According to r²SCAN on r²SCAN+rVV10 geometries, the adsorbed product of the step O-H* + O-PCl2* → (O)2PCl* + HCl (earlier: PCl3 binds at O-H and loses Cl as HCl) on amorphous SiO2 surface with OH at an areal density of 4.1 nm⁻² (θ = 0.69 nm⁻²) (remark: one small patch, and a learned potential made the glass; the surface is metastable, as it has a lower form; the product may have lower forms) has an adsorbate-induced vacuum level shift relative to the adsorbate-free surface of 0.07 eV.
At the r²SCAN on r²SCAN+rVV10 geometries level, intact adsorbed Ru(EtCp)2 on bare monoclinic HfO2(001) (coverage 0.95 per nm²) (remark: the surface is metastable, as it has a lower form; partly dissociated, with a bond stretched by over 18%; a bond of the surface opens) shows an adsorbate-induced vacuum level shift relative to the adsorbate-free surface of -1.07 eV.